Calculated properties

- AlOs4Hf2Sb (P4/mmm, #123): DFT (r2SCAN) theoretical band gap 0.53 eV
- ZrLu2O5 (Cmcm, #63): G0W0 with spin-orbit coupling theoretical band gap 6.10 eV
- AlP (P2/m): hybrid DFT (HSE06) theoretical band gap 1.96 eV; vs observed: AlP (phase not stated): band gap 2.45 eV (approximate)
- Ni4HfP4 (P4/mmm, #123): DFT (r2SCAN) theoretical band gap 0.00 eV